DFT results

Within PBEsol on HSE06 geometries, interstitial Ru in α-Al2O3 [R-3c] (charge +1, spin 1/2, about Ci symmetry, nucleus: Al with 6 O at 1.81 to 2.13 Å and 1 Ru at 2.24 Å, 2.24 Å from the atom with the most spin, mean of 2 alike) (remark: the isotropic part lacks core polarization) is found to have an isotropic hyperfine parameter a for ²⁷Al of -10.1 MHz and a b(²⁷Al) = (A_∥ − A_iso)/2 of 1.05 MHz.
Sr replacing Al in wurtzite aluminum nitride (charge +1, spin 1, about Cs symmetry, nucleus: Al with 4 N at 1.87 to 1.90 Å, 4.5 Å from the atom with the most spin, mean of 2 alike) was studied in hybrid DFT (HSE06) (remark: the isotropic part lacks core polarization), where its isotropic hyperfine parameter a for ²⁷Al equals 2.56 MHz and its b(²⁷Al) = (A_∥ − A_iso)/2 equals 0.88 MHz.